First-principles data

| Formula | Space group | Functional | Result |
|---|---|---|---|
| TiTa₃Ge₂C₂ | P3m1 | r2SCAN meta-GGA | number of electrons in occupied 3d states per Ti atom 2.9; Ti 3d-band center vs. E_F (occupied states) -2.72 eV; number of electrons in occupied 5d states per Ta atom 4.0; Ta 5d-band center vs. E_F (occupied states) -3.75 eV; number of electrons in occupied 4s states per Ge atom 1.4; Ge 4s-band center vs. E_F (occupied states) -9.16 eV |
| TaNb₂Sb | P4₂/mmc | r2SCAN meta-GGA | V_zz at the Ta nucleus -7.07 ×10²¹ V/m²; (V_xx − V_yy)/V_zz at the Ta site 0.00; Ta quadrupolar coupling constant C_Q (absolute value) 542 MHz; highest nuclear quadrupole resonance frequency of tantalum 116 MHz; V_zz at the Nb nucleus 1.18 ×10²¹ V/m²; (V_xx − V_yy)/V_zz at the Nb site 0.44 |
| TaWIr6 | P-6m2 | r2SCAN meta-GGA | shear modulus G 210 GPa; Young's modulus (Y) 528 GPa; ν 0.26; ρ 21.6 g/cm^3; bulk modulus 366 GPa; elastic anisotropy (universal index) 0.07 |
| Y5Rh15B4 | P4/mmm | r2SCAN meta-GGA | elastic constant C11 336 GPa; elastic constant C12 107 GPa; elastic constant C13 130 GPa; elastic constant C33 309 GPa; elastic constant C44 73.2 GPa; elastic constant C66 72.6 GPa |
| SrNiPN | P4/nmm | r2SCAN meta-GGA | formation energy from the elements -1.03 eV atom⁻¹ |
| Ti₈CuSn₂ | C2/m | r2SCAN meta-GGA | largest magnetic moment from the spin density integrated over an atomic sphere 0.84 μB |
| V₂CrCo | P4/mmm | r2SCAN meta-GGA | DOS at the Fermi level 0.77 per eV per atom |
| Pd₁₂In₃Ge | P4/mmm | r2SCAN meta-GGA | number of electrons in occupied 4d states per Pd atom 9.3; Pd 4d-band center vs. E_F (occupied states) -2.55 eV; number of electrons in occupied 5s states per In atom 1.1; In 5s-band center vs. E_F (occupied states) -5.96 eV; number of electrons in occupied 5p states per In atom 1.9; In 5p-band center vs. E_F (occupied states) -3.62 eV |
| CdInSbS | R3m | r2SCAN+rVV10 | K/μ 2.61; P-wave velocity V_P 3.79 km s⁻¹; speed of sound (transverse waves) 1.91 km s⁻¹; average elastic wave velocity v_m 2.14 km s⁻¹; Debye temperature 205 K; amorphous limit of the lattice thermal conductivity 0.44 W/(m K) |
| Ca₄Pd₂Al₃ | C2/m | r2SCAN meta-GGA | elastic constant C44 33.0 GPa; elastic constant C55 16.0 GPa; elastic constant C66 36.2 GPa; elastic constant C15 -7.3 GPa; elastic constant C25 -5.7 GPa; elastic constant C35 4.2 GPa |
| In₄Sn₃O₁₂ | P1 | r2SCAN meta-GGA | elastic constant C11 271 GPa; elastic constant C12 153 GPa; elastic constant C13 149 GPa; elastic constant C22 259 GPa; elastic constant C23 126 GPa; elastic constant C33 251 GPa |
| HfCoIn | Cmcm | r2SCAN meta-GGA | V_zz at the Hf nucleus 18.5 ×10²¹ V/m²; (V_xx − V_yy)/V_zz at the Hf site 0.82; Hf quadrupolar coupling constant C_Q (absolute value) 1506 MHz; highest nuclear quadrupole resonance frequency of hafnium 299 MHz; V_zz at the Co nucleus 8.18 ×10²¹ V/m²; (V_xx − V_yy)/V_zz at the Co site 0.23 |
| CrTiSnO₆ | P4₂nm | HSE06 hybrid DFT | computed minimum direct band gap 1.89 eV; computed E_gap with SO coupling 1.89 eV |
| Y3Ga4Al2 | C2/m | r2SCAN meta-GGA | CIELAB lightness L* 73; CIELAB red-green coordinate a* -1; CIELAB b* (+ yellow, − blue) 1; C* 2 |
| Hf₂CrAl₃ | R3̄m | r2SCAN meta-GGA | worst-axis resistivity scaling figure of merit ρ_0 × λ 27.3 ×10⁻¹⁶ Ω m² |
| SrCuTeO6 | P312 | r2SCAN meta-GGA | computed band-gap energy 0.49 eV |